With r2SCAN meta-GGA, we obtain for a Si dangling bond (backed by two C and one N) with added OH near the interface of nitrided SiO2 on 4H-SiC(11-20) (interface 1, 0.7 Å inside the 4H-SiC) (remark: one site in one model; shallow levels aren't counted; a lower structure may be missing; its depth differs with its charge) an equilibrium defect charge for any Fermi-level position in the band gap of 4H-SiC of 0.00 e.